Simulation summary

La1 Pu1 Se4 Tl2 [No. 10] was studied in r2SCAN+rVV10, where its energy above hull equals 1 meV/atom, its cohesive energy equals 4.45 eV/atom, its density equals 7.47 g/cm³ and its formation energy with spin-orbit coupling equals -1.471 eV/atom.
Within r2SCAN+rVV10, C<sub>5</sub>H<sub>5</sub>BF<sub>3</sub>NO [No. 2] is found to have an elastic constant (C44) of 2.9 GPa, an elastic constant (C55) of 5.6 GPa, an elastic constant (C66) of 13.8 GPa, an elastic constant (C14) of 0.1 GPa, an elastic constant (C15) of -1.2 GPa and an elastic constant (C16) of -3.2 GPa.
Within r2SCAN+rVV10, Ga2SeS [P-3m1] is found to have a mean Bader basin volume (Ga) of 16.4 Å³, a mean Bader basin volume (Se) of 30.8 Å³ and a mean Bader basin volume (S) of 28.7 Å³.
Ge2 Ir1 Ni9 [No. 123] was studied in r²SCAN, where its absorption of a small sphere in water (400 to 700 nm) equals 14 μm²/μm³ and its absorption of a small sphere in water (700 to 1350 nm) equals 3.0 μm²/μm³.
LiAgCl2 [I-42d] was studied in r2SCAN shifted to the HSE06 gap, where its onset of direct absorption at 1 per μm equals 4.27 eV, its theoretical onset above band gap equals 0.16 eV, its onset of direct absorption at 10 per μm equals 5.93 eV, its direct absorption at 589 nm equals 0.00 per μm and its efficiency of an ideal solar cell 0.5 μm thick by direct absorption equals 0.0 %.
Within r2SCAN+U, Co2 F6 Sr1 [No. 162] is found to have a shear modulus of 25.8 GPa, a Young's modulus of 69.4 GPa, a Poisson ratio of 0.35, a density of 4.11 g/cm³, a hydrostatic bulk modulus of 73.9 GPa and a universal anisotropy index of 1.3.
Within r²SCAN, Ba2Pd6SnP [R-3m] is found to have a field gradient Vzz (Ba) of -1.72 ×10²¹ V/m², a field gradient's asymmetry (Ba) of 0.00, a quadrupole coupling size (Ba) of 9.81 MHz, a highest NQR line (Ba) of 4.91 MHz, a field gradient Vzz (Sn) of -21.0 ×10²¹ V/m² and a field gradient's asymmetry (Sn) of 0.00.
ordered Hf<sub>0.25</sub>Zr<sub>0.75</sub>V<sub>2</sub> [No. 160] was studied in r²SCAN, where its states at the Fermi level equals 1.46 per eV per atom.
Within r²SCAN, Ni2 Sc3 [No. 164] is found to have an interband ε2 (3 eV) of 12 and an interband ε2 (5 eV) of 7.2.
Within r²SCAN, In2 Nb1 S6 Ta2 [No. 155] is found to have a nearest neighbours (Ta–S) of 2.47 Å, a nearest neighbours (Nb–S) of 2.50 Å and a nearest neighbours (In–S) of 2.84 Å.
LiVI4 [P-1] was studied in r2SCAN+U+rVV10, where its electron mass (at 22° from [1−10]) equals 2.3 m_e, its electron mass (at 16° from [01−1]) equals 5.0 m_e and its electron mass (at 22° from [111]) equals 7.7 m_e.
Within r²SCAN, Ca2 Pb1 [No. 62] is found to have an electron mass (along b) of 0.16 m_e, an electron mass (along c) of 0.55 m_e and an electron mass (along a) of 0.72 m_e.
Ac2AgIrO8 [P-1] was studied in HSE, where its sizes of the largest moments within atomic spheres (Ir) equals 0.59 μB and its sizes of the largest moments within atomic spheres (O) equals 0.21 μB.
Al1 Cl6 K1 Mg1 [No. 163] was studied in r2SCAN + spin-orbit coupling, where its valence spin splitting equals 0.00 meV, its valence spin splitting coefficient α equals 0.00 eV Å, its conduction spin splitting equals 0.00 meV and its conduction spin splitting coefficient α equals 0.00 eV Å.
Within r²SCAN, SrCaNi4Sn2 [P-6m2] is found to have a permittivity at 633 nm (ε1) of -0.52 and a permittivity at 633 nm (ε2) of 9.7.
Within r2SCAN shifted to the HSE06 gap, Ge1 Na2 O5 Zr1 [No. 14] is found to have an onset of direct absorption at 1 per μm of 5.91 eV, a theoretical onset above band gap of 0.69 eV, an onset of direct absorption at 10 per μm of 6.01 eV, a direct absorption at 589 nm of 0.00 per μm and an efficiency of an ideal solar cell 0.5 μm thick by direct absorption of 0.0 %.
Within r²SCAN, Au1 Ba1 Mg2 [No. 63] is found to have a formation energy of -0.48 eV/atom.
As2 Ba1 Ga2 [No. 14] was studied in HSE, where its theoretical band gap equals 1.74 eV.
Within r²SCAN, Ce1 Cu1 Si1 [No. 194] is found to have a wavelength (dip in reflectance) of 420 nm and a reflectance (dip in reflectance) of 33 %.
Within r²SCAN, B10 Ir1 Y2 [No. 55] is found to have a reflectance (450 nm) of 34 %, a reflectance (550 nm) of 36 %, a reflectance (633 nm) of 35 % and a reflectance (650 nm) of 35 %.
Ag2 Sr1 Zn1 [No. 62] was studied in r²SCAN, where its electrons per atom (filled shells, Ag 4d) equals 9.9, its band centre from the Fermi level (filled shells, Ag 4d) equals -4.99 eV, its electrons per atom (filled shells, Zn 3d) equals 10 and its band centre from the Fermi level (filled shells, Zn 3d) equals -7.51 eV.
Ni2 Si2 Y1 [No. 129] was studied in r²SCAN, where its states at the Fermi level equals 0.50 per eV per atom.
Within r²SCAN, O10 Pa1 Pu4 [No. 87] is found to have a sizes of spin moments (with spin-orbit coupling, Pu) of 3.67 μB and a net spin moment (with spin-orbit coupling) of 16.37 μB per formula unit.
Within r²SCAN, NaLi2BP2O8 [P-1] is found to have a field gradient Vzz (Na) of -1.00 ×10²¹ V/m², a field gradient's asymmetry (Na) of 0.07, a quadrupole coupling size (Na) of 2.51 MHz, a highest NQR line (Na) of 1.26 MHz, a field gradient Vzz (B) of 0.31 ×10²¹ V/m² and a field gradient's asymmetry (B) of 0.65.